Computed values

SrCu2Sn (R-3m) | DFT-HSE06 | theoretical band gap 0.00 eV
Ga3P2As (P3m1) | QSGW | theoretical band gap 2.14 eV